DFT-HSE06 gives Nb2Cs3S11 (C2/c) a calculated E_gap of 2.4 eV.
DFT-r2SCAN predicts that SbInF6 (R-3) (-1.5% biaxial strain in the (0001) plane) has a unit cell dimension a of 5.309 angstrom, a unit cell dimension c of 15.40 angstrom, a mass density of 4.645 g/cm^3, a ⟨dNN⟩ of 2.103 angstrom, a shortest F–neighbor distance in the first coordination shell of 2.090 angstrom and a longest F–neighbour distance in the first coordination sphere of 2.190 angstrom.
DFT-PBEsol predicts that GaMnInCl6 (P312) (spins alternating (0001) planes) has a largest atomic spin magnetic moment of 4.277 Bohr magnetons and a total energy relative to the ferromagnetically initialized calculation of -1.20 meV per Mn atom.
DFT (LDA) gives Pb2AgLiCl6 (R3) a cell volume per atom of 24 Å3/atom.
DFT (LDA) gives ordered ZrSe0.25S1.25Te0.5 (P1) (remark: doubtful: it includes the strain energy of another functional's geometry) a formation energy per atom of -1.5 eV atom⁻¹.
evGW0@r2SCAN gives Ga5N3O3 (Pmm2) a calculated E_gap of 3.7 eV.
DFT-PBEsol gives HfZrTi2Ni4Si4 (Cm) a N(E) within ~0.4 eV of EF of 0.699 states/eV per atom.
PET-MAD-S 1.6 (machine-learned potential) predicts that Cu6SrF8 (R-3) has a formation energy per atom of -1.7 eV atom⁻¹.
DFT-HSE06 gives ZnAlNSe (R3m) an electron effective mass m* of 0.14 m₀.
r2SCAN+rVV10 predicts that In3CuCo4 (P4/mmm) has a N(E) within ~0.2 eV of EF of 0.579 states/eV per atom, a spin polarisation in the vicinity of the Fermi level of -43.31 % and a largest atomic spin magnetic moment of 1.753 Bohr magnetons.
DFT-r2SCAN gives BiPd9Fe2 (P4/mmm) a N(E) within ~0.4 eV of EF of 0.662 states/eV per atom, a spin polarisation in the vicinity of the Fermi level of -40.47 % and a largest atomic spin magnetic moment of 3.650 Bohr magnetons.
DFT-PBEsol gives TiNi7 (P-6m2) a θD^el of 463.1 K.
DFT-r2SCAN predicts that PtPd2CoTe6 (R-3) (at 1 GPa) has a cell volume per atom of 23 Å3/atom.
r2SCAN+SOC gives Rh2CaS6 (P-31m) a cell volume per atom of 19 Å3/atom.
PET-OMat-S (machine-learned potential) predicts that CrAu5As (P4/mmm) (remark: not the ground state) has a lowest optical-branch frequency at the BZ center (negative for an imaginary mode) of 50.34 cm^-1.
DFT-r2SCAN gives Cu4P2O9 (Pnma) a formation energy per atom of -1.5 eV atom⁻¹.